Q: What does DFT-LDA give for Zn6WO8 (Fm-3m) (at 8 GPa)?
A: The calculated band gap is 0.00 eV.

Task: estimate the DFT (r2SCAN) result for NiAs-type chromium monotelluride (+2.4% biaxial strain in the (11-20) plane).
Answer: calculated band gap 0.00 eV
As measured, unstrained CrTe (B8_1 (NiAs type), P63/mmc) has a band gap of 0 eV (metallic, no gap).

Q: What does GW (G₀W₀@PBE) give for HfGeO4 (P-4m2)?
A: The calculated band gap is 2.02 eV.

Q: What does HSE06@PBE give for ZnSn<sub>2</sub>GeO<sub>4</sub> (Cm) (-1.2% biaxial strain in the (100) plane)?
A: The calculated band gap is 2.00 eV.

Q: What does DFT (PBEsol) give for In<sub>3</sub>Al<sub>5</sub>N<sub>8</sub> (P3m1)?
A: The calculated band gap is 0.39 eV.

Task: estimate the HSE06@PBE result for InGa<sub>2</sub>AlO<sub>6</sub> (Cm) (+0.8% biaxial strain in the (001) plane).
Answer: calculated band gap 4.00 eV

Q: What does PBE0@PBE give for LaTaO4 (I-4m2)?
A: The calculated band gap is 4.86 eV.

Task: estimate the hybrid DFT (HSE06) result for Li<sub>2</sub>HfMoO<sub>6</sub> (R3) (-1.6% biaxial strain in the (0001) plane).
Answer: calculated band gap 4.47 eV

Q: What does rSCAN give for LaYGa<sub>2</sub>O<sub>6</sub> (P4/mmm) (at 6 GPa)?
A: The calculated band gap is 3.55 eV.

Task: estimate the DFT-LDA result for Mg<sub>5</sub>ZnO<sub>6</sub> (P2/m) (-2.4% uniaxial strain along [001]).
Answer: calculated band gap 3.51 eV

Task: estimate the DFT (PBEsol) result for In3PSb2 (Imm2) (-1.5% uniaxial strain along [100]).
Answer: calculated band gap 0.00 eV

Task: estimate the DFT-LDA result for Fe<sub>2</sub>Au<sub>3</sub>Ni<sub>3</sub> (Pmmm).
Answer: calculated band gap 0.00 eV